Computed values

formula & space group & system & functional & remark & result & lab value \\
\hline
NiSbSn & R$\bar{3}$m & (0001) surface plane, film 21.1 angstroms in thickness & rMS-RPBEl & - & surface energy per unit area 0.39 J m-2 & - \\
Fe$_{5}$NiPd$_{2}$Pt$_{2}$ & P4mm & - & PBEsol & without LO-TO splitting & maximum zone-center phonon frequency (no LO-TO splitting) 277 cm-1 & - \\
Ag$_{4}$Cu & - & slab cut parallel to the (001) plane, ~9 Å slab cut parallel to {111} of the cubic parent structure, with Au occupying the outermost Ag sites & r²SCAN & - & E$_{vac}$ − E$_{F}$ 4.96 eV & - \\
AgSbSn$_{2}$ & R$\bar{3}$m & germanium-on-tin substitution (Ge$_\text{Sn}$), on 1 of 14 sublattice sites & r2SCAN+SOC & doubtful: it includes the strain energy of another functional's geometry & substitution energy 0.36 eV & - \\
Sb$_{2}$Zn & P2$_{1}$/c & - & HSE06 & - & V/N 31.4 Å3/atom & - \\
monazite LaO$_{4}$P & - & - & r²SCAN & - & calculated largest E$_{g}$ near the Fermi energy 5.371 eV; calculated energy gap between occupied and unoccupied states 5.371 eV & band gap 8.7 eV \\
Ni$_{2}$RhZn$_{3}$ & P4/mmm & - & MACE-MPA-0 (machine-learned potential) & - & lowest zone-center optical phonon frequency (negative if imaginary) 106.4 cm-1 & - \\
Te$_{8}$TiZr$_{3}$ & - & chlorine-on-tellurium substitution (Cl$_\text{Te}$) (next to 1 Ti and 2 Zr) in a sheet, on 1 of 24 sublattice sites & PBEsol & doubtful & substitution energy -1.34 eV & - \\
Zr$_{2}$MoRh & Fm$\bar{3}$m & - & r2SCAN+rVV10 & - & calculated bandgap 0.00 eV & - \\
K$_{2}$Na$_{2}$O$_{4}$Th & C2/m & (001) surface plane, film 14.2 angstroms in thickness & r²SCAN & - & EA 0.73 eV & - \\
BaPbO3 & Imma & neutral Pb-on-Ba antisite, 30-atom cell & r2SCAN+SOC & - & calculated largest E$_{g}$ near the Fermi energy 0.557 eV; calculated energy gap between occupied and unoccupied states 0.557 eV & - \\
rutile O$_{2}$Ti & - & bromine-on-oxygen substitution (Br$_\text{O}$), Br doping level: 3.12% & r²SCAN & - & total spin magnetic moment of the cell 0.988 Bohr magnetons; maximum local spin moment 0.129 Bohr magnetons & - \\
Nb4Si4BiSb3 & I4mm & - & PBEsol & - & V/N 18.2 Å3/atom & - \\
Sr2TiAlO6 & Fm-3m & Y substituting for Sr, 1 in 8 & HSE06 & - & substitution energy -3.93 eV & - \\
Pb$_{5}$S$_{2}$SeTe$_{2}$ & Imm2 & (010) surface plane, film 6.2 angstroms in thickness & r²SCAN & - & EA 2.93 eV & - \\
orthorhombic BeN$_{2}$Si & Pna2$_{1}$ & nickel-on-silicon substitution (Ni$_\text{Si}$), on 1 of 8 sublattice sites & r²SCAN & doubtful: the cell isn't fully relaxed & calculated largest E$_{g}$ near the Fermi energy 3.808 eV; calculated energy gap between occupied and unoccupied states 0.189 eV & - \\